First-principles data

Within DFT (PBEsol), ZnSiO3 [Imm2] (-2% biaxial strain in the (010) plane) (remark: doubtful) is found to have a strain-induced change in total energy of 12.96 meV per atom.

Sc₅GaN₆ [C2/m] was studied in PET-OMat-S (machine-learned potential), where its cell volume per atom equals 11.3 Å³/atom.

HfNb₂N₃ [P4/mmm] was studied in WC, where its electronic DOS in a window of about ±0.4 eV centered on the Fermi energy equals 0.450 states/eV per atom.

A 2D sheet of Ti₂S₃Se was studied in HSE06 hybrid DFT, where its VBM depth below vacuum equals 6.70 eV.

As measured, GeO2 (hexagonal, P3121) has a formation enthalpy of -537.6 kJ/mol. Within DFT (PBE), cristobalite-type GeO₂ [P4₁2₁2] is found to have an E_f of -1.43 eV atom⁻¹.

TiW [Pm-3m] (+0.5% biaxial strain in the (001) plane) was studied in PW91, where its electronic DOS in a window of about ±0.2 eV centered on the Fermi energy equals 1.703 states/eV per atom, its average Fermi velocity equals 4.386 10⁵ m/s, its strain-induced change in total energy equals 0.409 meV per atom and its mean in-plane stress σ_∥ (positive = tensile) equals 0.798 GPa.

Cu2ScGaO4 [P-3m1] was studied in DFT (PBE) (remark: doubtful), where its directionally averaged hole effective mass (harmonic mean) equals 1.249 m_0.

Within PBE0@PBE, a 2D sheet of ZrS₂ (uniaxial ε = +0.75% along the shortest lattice translation) is found to have a calculated direct gap E_g,dir of 3.493 eV.

Ag2TaNbO6 [R-3] was studied in WC, where its cell volume per atom equals 12.0 Å³/atom.

InAlO₃ [R32] was studied in DFT (PBEsol), where its conduction-band effective mass equals 0.25 m_0.

Sn4GeSi3 [R3m] (+1% biaxial strain in the (0001) plane, other dimensions held) was studied in PET-OMat-S (machine-learned potential), where its strain-induced change in total energy equals 1.627 meV per atom and its mean in-plane stress σ_∥ (positive = tensile) equals 0.899 GPa.

Within SevenNet-l3i5 (machine-learned potential), GaAlBi₂ [R3m] is found to have a cell volume per atom of 33.7 Å³/atom.

Within DFT (PBEsol), WMoN₂ [P-3m1] (uniaxial [1-100] strain of +3%, laterally clamped) is found to have an electronic DOS in a window of about ±0.2 eV centered on the Fermi energy of 0.453 states/eV per atom, an average Fermi velocity of 7.110 10⁵ m/s, a strain-induced change in total energy of 16.47 meV per atom and an axial stress under uniaxial loading (tensile positive) of 17.65 GPa.

antifluorite Li₂Te [Fm-3m] was studied in r2SCAN meta-GGA, where its directionally averaged hole effective mass (harmonic mean) equals 0.499 m_0.

sidorenkite (Na₃MnCPO₇) was studied in DFT (PBEsol), where its max. atomic spin moment m_s equals 4.475 Bohr magnetons.

Within revPBE+D3, SnGeO₄ [Pmn2₁] is found to have a conduction-band effective mass of 0.17 m_0.

Within DFT (PBE), W₅Mo₂C₇ [Cm] (uniaxial strain ∥ [001]: +1.2%) is found to have an electronic DOS in a window of about ±0.4 eV centered on the Fermi energy of 0.178 states/eV per atom, a strain-induced change in total energy of 2.977 meV per atom and an axial stress under uniaxial loading (tensile positive) of 7.472 GPa.

B2 CoGa [Pm-3m] was studied in WC, where its electronic DOS in a window of about ±0.2 eV centered on the Fermi energy equals 0.635 states/eV per atom and its average Fermi velocity equals 2.643 10⁵ m/s.

Within DFT (PBEsol), Ta₂NbTiN₄ [P3m1] ((0001) plane strained biaxially by -0.5%) is found to have an electronic DOS in a window of about ±0.4 eV centered on the Fermi energy of 0.300 states/eV per atom, a strain-induced change in total energy of 1.146 meV per atom and a mean in-plane stress σ_∥ (positive = tensile) of -3.839 GPa.

Within DFT-LDA, TiSiC₂ [R3m] is found to have a calculated band gap of 1.22 eV.

VSiC₂ [P3m1] was studied in PET-OMat-S (machine-learned potential), where its bulk modulus B equals 199 GPa.

MgNiZn [Imma] (at 9 GPa) was studied in DFT (PBEsol), where its a-axis lattice constant equals 4.790 angstrom, its lattice parameter b equals 4.944 angstrom, its lattice parameter c equals 6.626 angstrom, its ρ_calc equals 6.280 g cm⁻³, its mean nearest-neighbour distance equals 2.502 angstrom and its smallest first-neighbour distance of nickel equals 2.389 angstrom.

InAl2N3 [Cm] (+2% biaxial strain in the (010) plane) was studied in DFT (PBEsol), where its strain-induced change in total energy equals 10.21 meV per atom and its mean in-plane stress σ_∥ (positive = tensile) equals 6.857 GPa.

Sr₂LaTaAs₄ [C2/m] was studied in DFT (PBE), where its cell volume per atom equals 26.7 Å³/atom.